First-principles data

the reaction SiH4* → SiH3* + H* on Mo(110) precovered with 6.2 Br per nm², 1.12 nm² cell
functional: harmonic transition-state theory on rev-vdW-DF2
remark: this method missed its lab check on clean surfaces' barriers
log10 of the reaction probability per collision from the gas (300 °C, if the layer doesn't block it): 0.0